Computed values

Formula & Space group & Method & Result \\
\hline
Mg$_{3}$K$_{2}$RbH$_{9}$ & R-3m & r²SCAN shifted to the HSE06 gap & n$_o$(589 nm) 1.75; c-axis refractive index at 589 nm 1.77 \\
KNa2GaO3 & Pnma & r²SCAN shifted to the HSE06 gap & refractive index n$_a$ at 589 nm 1.67; n (E ∥ b, λ = 589 nm) 1.68; c-axis refractive index at 589 nm 1.69 \\
Li3FeO2F2 & P2/c & r²SCAN+U shifted to the HSE06 gap & n (E ∥ b, λ = 589 nm) 1.72; refractive index at 589 nm nearly normal to the bc plane 1.75; principal refractive index at 589 nm (axis inclined 9° to c) 1.87 \\
LiZnPSe$_4$ & I$\bar{4}$ & r²SCAN+rVV10 shifted to the HSE06 gap & n$_o$(589 nm) 2.58; c-axis refractive index at 589 nm 2.46 \\
sigma-Ni$_2$P$_2$O$_7$ & - & r²SCAN+U shifted to the HSE06 gap & refractive index for 589 nm light polarised at an angle of 8° to the a-axis 1.75; n(589 nm) nearly ⊥ ab 1.76; n (E ∥ b, λ = 589 nm) 1.76 \\
K2AgIrBr6 & R-3 & r²SCAN+rVV10 shifted to the HSE06 gap & n$_o$(589 nm) 2.37; c-axis refractive index at 589 nm 2.36 \\
C$_{14}$H$_{18}$N$_4$O$_2$S$_2$Si & C2 & r²SCAN+rVV10 shifted to the HSE06 gap & refractive index n$_a$ at 589 nm 1.69; n (E ∥ b, λ = 589 nm) 1.86; RI (λ = 589 nm, ⊥ ab plane) 1.95 \\
Rb$_3$Mg$_2$Br$_7$ & Cmmm & r²SCAN+rVV10 shifted to the HSE06 gap & refractive index n$_a$ at 589 nm 1.79; n (E ∥ b, λ = 589 nm) 1.79; c-axis refractive index at 589 nm 1.80 \\
Cs$_2$U$_2$O$_7$ & C2/m & r²SCAN shifted to the HSE06 gap & n (E ∥ b, λ = 589 nm) 1.87; RI (λ = 589 nm, ⊥ ab plane) 1.95; refractive index n$_a$ at 589 nm 1.97 \\
Hf(CN$_2$)$_2$ & Pbcn & r²SCAN shifted to the HSE06 gap & refractive index n$_a$ at 589 nm 2.48; n (E ∥ b, λ = 589 nm) 1.98; c-axis refractive index at 589 nm 1.79 \\
TaICl3 & Immm & r²SCAN+rVV10 shifted to the HSE06 gap & refractive index n$_a$ at 589 nm 2.61; n (E ∥ b, λ = 589 nm) 2.50; c-axis refractive index at 589 nm 2.26 \\
RaIF & P4/nmm & r²SCAN+rVV10 shifted to the HSE06 gap & n$_o$(589 nm) 1.93; c-axis refractive index at 589 nm 1.92 \\
Ta3PoI7 & P3m1 & r²SCAN shifted to the HSE06 gap+SOC & n$_o$(589 nm) 3.26; c-axis refractive index at 589 nm 2.84 \\
FrCuPuS$_3$ & Cmcm & r²SCAN+rVV10 shifted to the HSE06 gap & refractive index n$_a$ at 589 nm 3.30; n (E ∥ b, λ = 589 nm) 2.39; c-axis refractive index at 589 nm 4.35 \\
InCr(BF$_4$)F$_2$ & P1 & r²SCAN+U shifted to the HSE06 gap & refractive index at 589 nm for light polarized at 40° to b 1.53; refractive index for 589 nm light polarised at an angle of 41° to the a-axis 1.57; principal refractive index at 589 nm (axis inclined 34° to c) 1.67 \\
BaZrO3 & R-3 & r²SCAN shifted to the HSE06 gap & n$_o$(589 nm) 1.99; c-axis refractive index at 589 nm 1.97 \\